A neutral Se_P center (site 1 of 2) in La4SbP2Se (space group P2/m) (32-atom simulation cell, with respect to the elemental phases) was studied in r2SCAN, where its ΔE_f equals -0.97 eV.